GaPtV [No. 65]
functional: HSE06 hybrid DFT
calculated band gap: 0.00 eV